Calculated properties

r²SCAN run on SrTaIr (P4/nmm) finished: phonon contribution to the basal-plane electrical resistivity at 300 K = 13.02 uOhm cm, c-axis ρe-ph at 300 K = 137.5 uOhm cm, dimensionless electron–phonon coupling λel-ph = 0.245, mean free path of electrons at 300 K = 9.316 nm
LAK run on TiRuAuSn (I-4m2, #119) finished: density of electronic states g(E) within roughly 0.2 eV on either side of the Fermi level = 0.919 states/eV per atom, average Fermi velocity = 2.213 10⁵ m/s
GGA-PBEsol run on BaSrCaS3 (C2/m) finished: mean atomic volume = 26.8 Å³/atom
rVV10 run on Hf2TeSe4S2 (C2, #5) finished: lowest optical phonon frequency at Γ (imaginary shown as negative) = 38.76 cm-1
HSE06+BSE run on rocksalt aluminum nitride finished: BSE refractive index at 589 nm = 2.381; vs experiment: AlN (P63mc): refractive index = 2.2
HSE run on KAlSeTe (I212121, #24) finished: theoretical bandgap = 3.36 eV
HSE run on YSc4GaN6 (P-3m1, #164), on the lattice of YSc4InN6 finished: theoretical bandgap = 1.29 eV
r²SCAN+rVV10 run on CaCo2SiSb (I4mm, #107) finished: density of electronic states g(E) within roughly 0.2 eV on either side of the Fermi level = 0.525 states/eV per atom